Compound	Space group	System	measured	Method	Remark	Result
LaZnGeI	R-3m, rhombohedral	+1.2% biaxial strain in the (0001) plane	-	HSE06+D3	-	calculated lowest direct bandgap 1.400 eV; elastic strain energy 2.516 meV/atom; average in-plane normal stress (+ tensile, − compressive) 1.173 GPa
Cd3Zn2Se4Te	Imm2, orthorhombic	-	-	SevenNet-l3i5+D3(BJ) (machine-learned potential)	-	ΔHf -0.54 eV per atom
PbS3	P2_1/m, monoclinic	at 1.5 GPa	-	LDA	doubtful: the gap is so narrow that the bands may be crossed or inverted	calculated band gap Eg 0.06 eV
HfRuRhIn	P-43m, cubic	+3% biaxial strain in the (111) plane, other dimensions held	-	r2SCAN	-	⟨dNN⟩ 2.770 Å; minimum distance from Ru to its nearest neighbors 2.739 Å; longest Ru–X distance (X = first-shell neighbor) 2.849 Å
Mo3Cd	Pm-3n, cubic	-	-	HISS	-	calculated band gap Eg 0.00 eV
C20H10N4S2	P-1	at 1 GPa	-	r2SCAN+D3(BJ)	-	average volume per atom 10.4 A^3/atom
2H-GaP	-	+3.38% shear strain between [1-100] and [11-20]	unstrained GaP (F-43m): hole mass = 0.5 m_e (mean value)	r2SCAN	-	mh* (harmonic average over directions) 0.288 m0; elastic strain energy 4.256 meV/atom; shear stress τ 1.999 GPa
BeHg3STe3	Pmm2, orthorhombic	-	-	r2SCAN	-	ΔHf -0.23 eV per atom
BaSr4Y4	I4/mmm, tetragonal	-	-	vdW-DF-cx	-	density of states within about 0.2 eV of the Fermi energy 1.707 states/eV per atom
1T-PtS2	-	-	band gap = 0.95 eV (layer-type structure)	DSH	-	calculated band gap Eg 1.20 eV
BaSrAgBi	F-43m, cubic	-	-	PBEsol	-	ΔHf -0.64 eV per atom
NbWFe2Co8	P-4m2, tetragonal	+2.25% biaxial strain in the (100) plane, other dimensions held	-	r2SCAN	-	density of states within about 0.4 eV of the Fermi energy 1.073 states/eV per atom; electron spin polarization in an energy window around EF -49.95 %; maximum site-projected spin moment 2.997 μ_B
SrZrSe3	Pnma, orthorhombic	+1% uniaxial strain along [001], other dimensions held	-	SG4	doubtful: the gap is so narrow that the bands may be crossed or inverted	calculated lowest direct bandgap 0.134 eV
LuAuAg	I4mm	-	-	r2SCAN	-	Debye temperature from elastic wave velocities 222.3 K
AlGaN2	P3m1, trigonal	-2.4% uniaxial strain along [11-20]	-	PBEsol	-	CBM effective mass 0.24 m0
Sn4Cd4SeSTe6	P-1, triclinic	on the lattice of Sn4Ge4SeSTe6	-	WC	-	density of states within about 0.4 eV of the Fermi energy 0.185 states/eV per atom